Computed values

Calculations on AgMn3AsTe2 (Imm2, No. 44) with derived from the RPA on the spins' coupling (on r2SCAN+U's orbitals) yield a RPA stabilisation of the most favourable antiparallel state with respect to the ferromagnet of 221 meV per magnetic atom.
Calculations on Cs5Ni2Fe3O10 (I-42d) with derived from the RPA on the spins' coupling (on r2SCAN+U's orbitals) yield a RPA stabilisation of the most favourable antiparallel state with respect to the ferromagnet of 368 meV per magnetic atom.
Calculations on hohmannite (Fe2O(SO4)2·8H2O) (P-1) with derived from the RPA on the spins' coupling (on r2SCAN+U's orbitals) yield a RPA stabilisation of the most favourable antiparallel state with respect to the ferromagnet of 117 meV per magnetic atom.
With derived from the RPA on the spins' coupling (on r2SCAN+U's orbitals), we obtain for RbFeO2 (Cc) a RPA stabilisation of the most favourable antiparallel state with respect to the ferromagnet of 328 meV per magnetic atom.